DFT results

When hydrogen at an interstitial site adjacent to a manganese-on-gallium substitution in wurtzite gallium nitride (charge 0, spin 5/2, about C3v symmetry, nucleus: Mn with 1 H at 1.90 Å and 4 N at 2.00 to 2.46 Å, part of the defect and with the most spin) is calculated with PBEsol on HSE06 geometries (remark: transition-metal guests' couplings missed their lab check; the orbital term is left out, and may be large), the ⁵⁵Mn Fermi contact parameter is 12.1 MHz and the ⁵⁵Mn anisotropic hyperfine coupling b (A∥ = a + 2b) is -3.81 MHz.